Q: What does optB88-vdW give for the (1 1 0) facet of Al2RhCo [No. 123] (4.2 Å slab) (remark: doubtful: it includes the strain energy of another functional's geometry)?
A: The surface energy is 2.3 J/m^2.

Q: What does AM05 give for titanium-site vanadium in lithium orthotitanate (Li4TiO4) [No. 63] (1 out of 4) (remark: doubtful: it includes the strain energy of another functional's geometry)?
A: The energy of substitution is 2.5 eV.

Task: estimate the RPBE result for a neutral Te-on-Ge antisite in a sheet of GaGeTe (24-atom cell, from the pure elements) (remark: doubtful: it includes the strain energy of another functional's geometry).
Answer: energy of formation 1.4 eV

Q: What does PBEsol give for the (001) surface of YSc2N3 [Immm] (14.7 Å film)?
A: The computed band gap is 0.0 eV.

Q: What does HSE06 give for the (0 0 1) facet of sanmartinite (zinc tungstate) (10.0 Å slab)?
A: The computed E_g (direct) is 4.918 eV.

Q: What does PBEsol give for Cu3Au-type InSc3?
A: The computed band gap is 0.0 eV.

Q: What does r²SCAN give for a (001) thin film of Co2MoB4 (thickness ~12 Å, Ni replacing the outermost Co atoms)?
A: The E_vac − E_F is 5.0 eV.

Task: estimate the PBE+D3(BJ) result for a two-dimensional (2D) nanosheet of NbLuSe6 [No. 6] (1-layer-thick film) (remark: doubtful).
Answer: E_vac − E_F 5.4 eV

Q: What does r²SCAN give for the (110) surface of L10 PdNi [P4/mmm] (3.8 Å film)?
A: The density of states within about 0.2 eV of the Fermi energy is 1.433 states/eV per atom, the near-E_F spin polarization is -78.97 % and the maximum local spin moment is 1.051 Bohr magnetons.

Task: estimate the r²SCAN+rVV10 result for the (0 0 1) facet of B20 nickel monosilicide [No. 198] (11.2 Å slab).
Answer: density of states within about 0.2 eV of the Fermi energy 0.313 states/eV per atom

Task: estimate the PBEsol result for the (0 1 0) facet of GaIn2PAs2 [No. 44] (8.3 Å slab).
Answer: surface energy 0.6 J/m^2

Task: estimate the HSE06+D3(BJ) result for the (1 1 0) facet of AgYCs2F6 [No. 225] (13.3 Å slab).
Answer: computed E_g (direct) 4.567 eV

Q: What does LAK give for Re substituting for Ru in RuAsP [Pmn21] (1 in 8) (remark: doubtful)?
A: The total magnetization of the cell is 1 Bohr magnetons.

Q: What does PBE give for the (1 1 0) facet of rock-salt niobium carbide [No. 225] (12.6 Å slab)?
A: The density of states within about 0.2 eV of the Fermi energy is 0.439 states/eV per atom.

Task: estimate the PBEsol result for Sn substituting for Ge in Hf3Ge2 [P4/mbm] (1 in 12).
Answer: cell length a 7.139 Å, cell parameter along the c axis 3.665 Å, doped-site bond distance d_avg, averaged over the 9 nearest neighbours 2.846 Å and per-atom volume change ΔV/V_0 1.420 %

Task: estimate the PBE+D3 result for a (11-20) thin film of Zn3CdS4 (around 8 Å in thickness, indices relative to the ordered structure's axes, outermost S exchanged for Se).
Answer: ionisation energy 6.1 eV